Formula, Space group, System, Theory, Result
cubic zirconium nitride, -, "(001) surface, 15.9-Å-thick slab", PBEsol, DOS within ~0.2 eV of EF 0.326 states/eV per atom
Na2ReI3Br3, -, 2D sheet, MACE-MPA-0 (machine-learned potential), ΔEf -0.86 eV atom⁻¹
monoclinic Ga5N4As, Cm, -, PBE, DOS within ~0.4 eV of EF 0.052 states/eV per atom
tetrataenite (NiFe), -, "(110) surface, 7.0-Å-thick slab", PBEsol, average nearest-neighbor distance ⟨dNN⟩ 2.436 Å; slab thickness d between the centres of the outermost atoms 5.243 Å; shortest interatomic contact 2.425 Å